compound, space group, system, functional, remark, energy of formation [eV/atom]
Au2AgSn, Amm2, -, optB86b-vdW, doubtful: it includes the strain energy of another functional's geometry, -0.1
NaMnF3, Pm-3m, -, DFT-PBE, doubtful: it includes the strain energy of another functional's geometry, -2.7
Ta2Nb2TiMoN6, #174, -, TPSS, doubtful: it includes the strain energy of another functional's geometry, -1.1
YCrSnO5, #2, -, PBE+U, -, -2.5
Cd6SSe4Te, #156, -, PET-OMat-S (machine-learned potential), -, -0.6
ordered Cd0.5Hg0.5Te, #187, started as Amm2, PET-MAD-S 1.6 (machine-learned potential), -, -0.3
CrSeO3F, #14, -, PBE+U, -, -2.0
ordered Ge0.5Si0.5S2, #82, -, PBE+D3(BJ), doubtful: it includes the strain energy of another functional's geometry, -0.6
SnSi2S6, #5, -, DFT-PBE, -, -0.4
CoNiSi2Ge2, #166, -, revTPSS, doubtful: it includes the strain energy of another functional's geometry, -0.4
CoAg, #99, -, DFT-PBE, doubtful: it includes the strain energy of another functional's geometry, 0.3
CdGaS2Cl, #10, -, DFT (LDA), -, -0.6
TaMoS4, #187, -, rev-vdW-DF2, -, -1.1
Pb3Hg2Te5, C2/m, -, MACE-MPA-0 (machine-learned potential), -, -0.2
CoPd3Si8, #65, -, LAK, doubtful: it includes the strain energy of another functional's geometry, 0.0
Y4Sc3GaN8, #10, -, DFT (r2SCAN), doubtful: it includes the strain energy of another functional's geometry, -1.8
Ti6BSi2, P-62m, -, SevenNet-l3i5 (machine-learned potential), -, -0.7
ordered Sn0.3Ge0.6Si0.1, #160, -, PW91, doubtful: it includes the strain energy of another functional's geometry, 0.1
LiAgIn2Te4, #82, -, DFT-PBE, -, -0.5
CaPbSn2O6, #123, -, DFT (LDA), -, -2.1
HfWSi2, #123, -, DFT-PBEsol, doubtful: it includes the strain energy of another functional's geometry, -0.2
ordered In0.75Ga0.25Se, #65, -, DFT-PBEsol, -, -0.4
PbBeS2, #140, -, PET-OMat-S (machine-learned potential), -, -0.6
GaSbSe2Te, #160, -, PBE+D3(BJ), -, -0.2
LiGaSSe, #24, -, DFT-PBE, -, -1.0
SrCaZr2O6, P4/mmm, -, SevenNet-l3i5 (machine-learned potential), -, -3.1
ordered Sn0.25Ge0.75O2, #71, -, DFT-PBEsol, -, -1.7
Ni2AsBr, P-6m2, -, SevenNet-0 (machine-learned potential), doubtful: it relaxed to a cell whose proportions differ from the given one's by over 8%, -0.1
Ca3Sc2Mn17Ge8, #38, -, DFT-PBE, -, -0.1
FeNbSe4, #187, -, rev-vdW-DF2, -, -0.6
LaLuY2O6, #156, -, WC, doubtful: it includes the strain energy of another functional's geometry, -3.6
Hf3V2S10, #164, -, DFT (LDA), doubtful: it includes the strain energy of another functional's geometry, -1.5